Computed values

detailed balance with unit sticking on optB88-vdW//rev-vdW-DF2 gives TiCpCl3 adsorbed on Si/Ti-terminated C54-TiSi2(131) (axes a < b < c) (remark: the same calculation in rev-vdW-DF2 missed its lab check on binding energies; some starts fell apart, so it may be short-lived) a log10 k_des (s⁻¹) at 200 °C of -11.6, a log10 k_des (s⁻¹) at 300 °C of -6.5 and a log10 k_des (s⁻¹) at 400 °C of -2.9.
detailed balance with unit sticking on rev-vdW-DF2 gives cyclo[CH(SiI3)CHCHCHCH]* on Mo/Si-terminated MoSi2 (110) (tetragonal phase) (remark: this method missed its lab check on binding energies; some starts fell apart, so it may be short-lived) a log10 k_des (s⁻¹) at 200 °C of -12.9, a log10 k_des (s⁻¹) at 300 °C of -7.5 and a log10 k_des (s⁻¹) at 400 °C of -3.7.
detailed balance with unit sticking on optB88-vdW//rev-vdW-DF2 gives CpH/Rh(100) (remark: the same calculation in rev-vdW-DF2 missed its lab check on binding energies) a log10 k_des (s⁻¹) at 200 °C of -8.9, a log10 k_des (s⁻¹) at 300 °C of -4.2 and a log10 k_des (s⁻¹) at 400 °C of -1.0.
detailed balance with unit sticking on r²SCAN+rVV10//rev-vdW-DF2 predicts that Al(N(CH3)2)2(acac) adsorbed on Al/Cu-terminated θ-CuAl2(101) (acac: acetylacetonate) (remark: the same calculation in rev-vdW-DF2 missed its lab check on binding energies) has a log10 k_des (s⁻¹) at 200 °C of -6.1, a log10 k_des (s⁻¹) at 300 °C of -1.5 and a log10 k_des (s⁻¹) at 400 °C of 1.6.
detailed balance with unit sticking on RPBE//rev-vdW-DF2 gives SiCl3OC(CH3)(CHC(CH3)(O)) adsorbed on Sc/Si-terminated ScSi(010) (axes c < a < b) (remark: the same calculation in rev-vdW-DF2 missed its lab check on binding energies; a lower, chelated state may have been missed) a log10 k_des (s⁻¹) at 200 °C of 2.5, a log10 k_des (s⁻¹) at 300 °C of 5.4 and a log10 k_des (s⁻¹) at 400 °C of 7.3.
detailed balance with unit sticking on optB88-vdW//rev-vdW-DF2 gives HBr adsorbed on Al-terminated D023-ZrAl3(110) (remark: the same calculation in rev-vdW-DF2 missed its lab check on binding energies) a log10 k_des (s⁻¹) at 200 °C of 11.0, a log10 k_des (s⁻¹) at 300 °C of 11.5 and a log10 k_des (s⁻¹) at 400 °C of 11.9.
detailed balance with unit sticking on RPBE//rev-vdW-DF2 gives CH3C(CH2)NCH2 on the Ni/Si-terminated NiSi(010) surface (b < a < c setting) (remark: the same calculation in rev-vdW-DF2 missed its lab check on binding energies) a log10 k_des (s⁻¹) at 200 °C of -2.7, a log10 k_des (s⁻¹) at 300 °C of 1.1 and a log10 k_des (s⁻¹) at 400 °C of 3.7.
detailed balance with unit sticking on r²SCAN+rVV10//rev-vdW-DF2 gives Ir(CH2CHCHCH2)Cp adsorbed on Ir(100) (remark: the same calculation in rev-vdW-DF2 missed its lab check on binding energies) a log10 k_des (s⁻¹) at 200 °C of -2.8, a log10 k_des (s⁻¹) at 300 °C of 0.7 and a log10 k_des (s⁻¹) at 400 °C of 3.1.
detailed balance with unit sticking on r²SCAN+rVV10//rev-vdW-DF2 gives C2H4 adsorbed on Al/Cu-terminated η2-CuAl(001) (axes b < c < a) (remark: the same calculation in rev-vdW-DF2 missed its lab check on binding energies) a log10 k_des (s⁻¹) at 200 °C of 2.6, a log10 k_des (s⁻¹) at 300 °C of 5.1 and a log10 k_des (s⁻¹) at 400 °C of 6.8.
detailed balance with unit sticking on optB88-vdW//rev-vdW-DF2 predicts that cyclo-CH(SiH3)CHCHCHCH_ads at the Si/Ti-terminated Ti5Si3(0001) surface (remark: the same calculation in rev-vdW-DF2 missed its lab check on binding energies; the program warned about an electronic state; some starts fell apart, so it may be short-lived) has a log10 k_des (s⁻¹) at 200 °C of -9.0, a log10 k_des (s⁻¹) at 300 °C of -4.3 and a log10 k_des (s⁻¹) at 400 °C of -1.0.